We ran HSE06 on a Mg atom occupying a Hf lattice site next to a F atom occupying an O lattice site in HfZrO$_{4}$ (Pc, monoclinic) (polar orthorhombic phase, Hf and Zr in alternate (001) planes, charge 0, spin 1/2, on the O site with 1 Hf and 2 Zr at a mean 2.11 Å, about C1 symmetry, nucleus: O with 2 Zr at 2.05 to 2.15 Å and 1 Hf at 2.13 Å, 2.78 Å from the atom with the most spin) (remark: this charge is never the stable one) and found that its ¹⁷O A-tensor eigenvalue of smallest magnitude is -1.32 MHz, its intermediate-magnitude principal value of the ¹⁷O hyperfine tensor is -1.41 MHz, its principal component of A(¹⁷O) with the largest absolute value is -13.3 MHz and its core correction A$_{1c}$ to the ¹⁷O Fermi-contact hyperfine coupling is 3.07 MHz. We ran HSE06 on a F atom occupying an O lattice site next to a F atom occupying an O lattice site in wurtzite BeO (most stable configuration of each charge state) (remark: the pair may not be bound; not checked against measurements) and found that its shift of the defect formation energy on -1.5% hydrostatic volume change, q = +2, Fermi level pinned at the valence band maximum is 114 meV, its shift of the defect formation energy on +1.5% hydrostatic volume change, q = +2, Fermi level pinned at the valence band maximum is -120 meV, its formation enthalpy change of the defect in charge state +2 with -2% equibiaxial strain in the (001) plane, Fermi energy at the valence-band edge is 256 meV, its formation enthalpy change of the defect in charge state +2 with +2% equibiaxial strain in the (001) plane, Fermi energy at the valence-band edge is -84 meV, its strain-induced shift in formation energy for the lowest-energy defect orientation, uniaxial stress along [100], -1% strain, q = +2, E$_{F}$ = E$_{VBM}$ is 36 meV and its strain-induced shift in formation energy for the lowest-energy defect orientation, uniaxial stress along [100], +1% strain, q = +2, E$_{F}$ = E$_{VBM}$ is -12 meV. When an O atom (bonded to 1 In, 1 Ga and 2 Zn; 2.99 Å from the defect) at an O vacancy holding one H (charge +1; as H on metal; the missing O was bonded to 1 In and 2 Ga; nearest metals Ga at 1.6 Å, Ga at 2.8 Å, In at 2.8 Å, In at 2.9 Å and Zn at 3.2 Å) in a-In–Ga–Zn–O with cation ratio In:Ga:Zn = 1:2:1 is calculated with HSE06 on r2SCAN geometries (remark: such values missed their lab check; a learned potential made the glass), the ¹⁷O quadrupolar coupling constant C_Q is -2.03 MHz. When a vacancy of Al next to interstitial H in θ-Al2O3 (C2/m) (charge -1, spin 1/2, on the Al site with 4 O at a mean 1.77 Å, about Cs symmetry, nucleus: Al with 6 O at 1.85 to 2.04 Å, 1.89 Å from the atom with the most spin, mean of 2 alike) is calculated with DD-PBE0 on HSE06 geometries, the aluminum-27 nuclear quadrupole coupling eQV_zz/h is 3.47 MHz and the integrated spin magnetization in the atom's Voronoi volume is -0.005 electrons. We ran r2SCAN+rVV10 on a loss peak (mostly the umbrella of CH3 bonded to Si) in the infrared difference spectrum (after less before, reacting groups only, field normal to the surface, 20 cm-1 line width) of the step O-SiMe3* + MgCp2 → O-Mg(C5H5)* + Si(C5H5)Me3 (earlier: SiMe3(NMe2) binds at O-H and loses NMe2 as HNMe2) on (101)-oriented alpha-cristobalite SiO$_{2}$ with 4.9 Q3 Si-OH surface sites per nm² (in-plane cell area of 1.6 nm²) (remark: such values missed their lab check in r2SCAN+rVV10; the product may have lower forms) and found that its vibrational frequency in the harmonic approximation is 1274 cm⁻¹. We ran r2SCAN on r2SCAN+rVV10 geometries on intact adsorbed NH on Ir(111), with a quarter layer of O in fcc hollows (2×2) (coverage 0.98 per nm²) and found that its work function after adsorption is 5.36 eV. When the reaction WCl5 → WCl4* + Cl* (dissociative adsorption) on bare (-111) surface of monoclinic HfO$_{2}$ (A = 1.31 nm² per surface cell) is calculated with ωB97M-V//r2SCAN+rVV10 (remark: r2SCAN+rVV10 missed its lab check on barriers), the activation barrier from the adsorbed state is 0.45 eV, the energy of the transition state above the separated reactants is -3.54 eV and the ΔE‡_rev is 0.63 eV. We ran BEEF-vdW on rev-vdW-DF2 geometries on an ordered monolayer of the phosphonic acid C10H6F17O3P (R-PO(OH)2 → RPO3H* + H*, R = 1H,1H,2H,2H-perfluorodecyl, H* on a surface anion) on bare tetragonal SrTiO3(001), SrO-ended (coverage 2.2 molecules nm⁻², 2 per surface cell) (remark: this kind of calculation missed its lab check; such changes were mostly too negative; protons moved, so the layer isn't quite the equation's product; includes a rearrangement of the surface) and found that its work function change upon coating (vacuum level shift, no band bending) is 2.52 eV. When a Ga atom (bonded to 5 O; 3.37 Å from the defect) at an O vacancy holding one H (charge +1; as H on metal; the missing O was bonded to 1 In, 2 Ga and 1 Zn; nearest metals Ga at 1.8 Å, In at 2.3 Å, Ga at 2.8 Å, Zn at 2.9 Å and Zn at 3.2 Å) in a-In–Ga–Zn–O with cation ratio In:Ga:Zn = 1:4:1 is calculated with r2SCAN (remark: such values missed their lab check; a learned potential made the glass), the quadrupole interaction constant C_Q of the ⁷¹Ga nucleus is -11.5 MHz and the electric-field-gradient (EFG) asymmetry η is 0.54. When the reaction Ru(Me-amd)2(CO)2* → Ru(CH3NC(CH3)NCH2)(Me-amd)(CO)2* + H* on Ru(10-15) precovered with 5.9 Al per nm² (1.69 nm² cell, Me-amd: N,N'-dimethylacetamidinate) is calculated with harmonic transition-state theory on RPBE//rev-vdW-DF2 (remark: may be too fast, as any rise to the separated fragments isn't counted), the log10(k$_{f}$/s⁻¹) at 200 °C is 6.5, the log10(k$_{f}$/s⁻¹) at 300 °C is 7.8, the log10(k$_{f}$/s⁻¹) at 400 °C is 8.7 and the log10 of the reaction probability per gas-surface collision at 300 °C is -8.5. When the V_Zr–He complex in ZrSi$_{2}$ (Cmcm, orthorhombic) is calculated with r2SCAN+rVV10 on rescaled r2SCAN geometries (remark: not checked against measurements), the log10 of the vacancy concentration per host atom required to trap 50% of the He at 100 °C is -32.9, the log10 of the vacancy concentration per host atom required to trap 50% of the He at 400 °C is -18.7 and the log10 of the vacancy concentration per host atom required to trap 50% of the He at 800 °C is -12.1. We ran r2SCAN ΔSCF on r2SCAN+rVV10 geometries on a surface N atom (bonded to 2 H and Si, and to Si of the adsorbate; 0.1 Å above the adsorbate-free surface's top heavy atom) beside intact adsorbed SiF4 on (2×1)-reconstructed Si(100) surface with one Si–NH$_{2}$ and one Si–H per dimer, all Si–NH$_{2}$ on the same side of the row (0.85 nm⁻² coverage) (remark: its lab check passed, but had no case like this) and found that its N 1s binding energy (referenced to the vacuum level of the adsorbate-free surface, calibrated to one measured line) is 403.84 eV. When hydrogen interstitial (H_i) in low-density amorphous InGaZnO$_{4}$, density 5.24 g/cc (sample #3 (168 atoms), Fermi level at the CBM, relative to ½H$_{2}$) is calculated with HISS (remark: a learned potential made the glass; the activation energy is too high, to judge by measurements), the E$_{form}$,min + E$_{mig}$ (long-range), charge +1 is 0.44 eV. When the removal of one surface atom as H2O(g) on rearranged form of bare monoclinic ZrO2(001), after adsorbing 8.4 HCl per nm² (1.07 nm² cell) is calculated with rev-vdW-DF2//r2SCAN+rVV10 (remark: not checked against measurements; a rebuilt layer, which a real surface needn't reach; an upper bound), the removal energy at the easiest site found, with any ligands taken from the surface is 1.28 eV. When a Zn atom (in HOZn; bonded to O, and to 2 O of the surface) of the adsorbed product of the step O-ZnMe* + H2O → O-Zn(OH)* + CH4 (earlier: ZnMe2 binds at O-H and loses Me as CH4) on ZnO(0001) (wurtzite, hydroxylated, 5.6 bridging OH/nm²) (0.92 nm⁻² coverage) is calculated with r2SCAN+rVV10 (remark: the slab has an unscreened polarization field; the product may have lower forms), the d(Zn–O) is 1.94 Å, the length of the shortest bond from zinc to surface oxygen is 1.85 Å, the d$_{max}$(Zn–O_surf) is 1.92 Å and the vertical distance above the highest heavy atom of the adsorbate-free surface is 0.7 Å. We ran r2SCAN+rVV10 with HSE06 band edges + a hydrogenic model with r2SCAN's band mass on K at an interstitial site in Bi$_{3}$SbTe$_{6}$ (R-3m, rhombohedral) (ordered phase of the alloy, optimal growth conditions for incorporation, K chemical potential -2.13 eV relative to its elemental reference) (remark: a lower state may be missing; not converged with the cell's size; not checked against measurements) and found that its E$_{f}$(q = 0, E$_{F}$ = E$_{VBM}$) is 1.70 eV. We ran r2SCAN with half a core hole on an O atom (neighbours Ga at 1.88 Å (which has 5 O), Zn at 1.96 Å (5 O), Zn at 2.00 Å (4 O), Zn at 2.13 Å (5 O)) in amorphous Ga-Zn-O with Ga:Zn = 1:1 (defect-free, melt-quenched sample 3, broadened by 1 eV, energy scale aligned to the experimental peak of ZnO) (remark: such values missed their lab check; a learned potential made the glass) and found that its oxygen K-edge photoabsorption onset (defined by σ reaching 0.25 Mb) is 532.35 eV, its E$_{centroid}$ (O K-edge XAS, 528–548 eV) is 539.31 eV, its position of the 1st of 2 absorption peaks at the O K edge is 534.8 eV and its O K-edge photoabsorption peak location (no. 2 of 2) is 540.1 eV. We ran r2SCAN on an O atom (bonded to 1 In, 1 Ga and 2 Zn; 2.72 Å from the defect) at interstitial H (charge -1; as H on metal; nearest metals Zn at 1.7 Å, In at 1.9 Å, Zn at 2.2 Å, Zn at 3.3 Å and Zn at 3.3 Å) in a-In–Ga–Zn–O with cation ratio In:Ga:Zn = 5:1:6 (remark: such values missed their lab check; a learned potential made the glass; usually not the lowest form at this charge) and found that its ¹⁷O quadrupolar coupling constant C_Q is 3.40 MHz and its electric-field-gradient (EFG) asymmetry η is 0.37. When near-interface V_O, SiO$_{2}$ on Si-strained Si$_{0.5}$Ge$_{0.5}$(001) (0.9 Å into the Si0.5Ge0.5 from interface 1, total charge 0, reaction: Si-Si + HF → Si-F + H-Si) is calculated with r2SCAN (remark: one path at one site in one model; not checked against measurements), the E$_{TS}$ − E(site⁰) − E(HF, gas) is 0.72 eV and the E$_{FS}$ relative to neutral site + HF(g) is -1.71 eV. When the gas-phase dissociation Co(CO)(NO)(thf)⁺ → Co(NO)(thf)⁺ + CO (thf: tetrahydrofuran) is calculated with ωB97M-V//ωB97X-D3(BJ) (remark: not checked against measurements; spin-contaminated; a ground state's spin is unsure), the D(0 K) is 0.74 eV. When a Ga atom (bonded to 4 O; 3.52 Å from the defect) at an O vacancy (charge +2; the missing O was bonded to 3 Ga and 1 Zn; nearest metals Zn at 2.3 Å, Ga at 2.4 Å, Ga at 2.5 Å, Ga at 2.6 Å and Ga at 3.2 Å) in amorphous Ga-Zn-O with Ga:Zn = 5:1 is calculated with r2SCAN (remark: not checked against measurements; a learned potential made the glass; includes a lasting rearrangement of the glass; without the cell's charged background, about 0.2 eV higher per unit of positive charge; with the core hole its sign may differ), the initial-state Ga 1s binding energy relative to the average for gallium in the defect-free film is -0.40 eV and the Ga 1s binding energy shift without final-state effects, relative to the same atom in the absence of the defect is 0.21 eV. We ran r2SCAN with semicore states on an In atom (bonded to 6 O at 2.11 to 2.39 Å) in a-In–Ga–Zn–O with cation ratio In:Ga:Zn = 3:2:1 (quenched sample no. 8, free of defects) (remark: such values missed their lab check, which had only other elements; a learned potential made the glass) and found that its quadrupole coupling constant C_Q of ¹¹⁵In is 274 MHz. When the gas-phase ion-pair formation e⁻ + BMe2Ph → BMePh⁺ + CH3⁻ + e⁻ is calculated with CCSD(T)//ωB97X-D3(BJ) (remark: not checked against measurements), the thermochemical threshold at 0 K is 10.15 eV. We ran PBEsol ΔSCF on r2SCAN geometries on an Al atom occupying a La lattice site next to an Al atom occupying a La lattice site in hexagonal La$_{2}$O$_{3}$ (P-3m1, trigonal) (charge 0, atom: O with 2 Al at 1.81 to 1.86 Å and 2 La at 2.56 to 2.57 Å, 1.8 Å from the defect) (remark: such values missed their lab check) and found that its O 1s binding energy shift with respect to the corresponding site in the pristine bulk is 1.17 eV and its O 1s core-level shift with respect to the site-averaged pristine bulk value is 1.29 eV.